Simulation summary

1. monoclinic RuBiO₄ (P2₁/c), (001) surface plane, film thickness 11.0 Å: LDA work function 5.20 eV
2. ZrNi5Al4 (P4/mmm), (110) surface, 6.1 Å film: r²SCAN average nearest-neighbor distance ⟨d_NN⟩ 2.455 angstrom, slab thickness between the outermost nuclei 4.688 angstrom, smallest interatomic separation 2.356 angstrom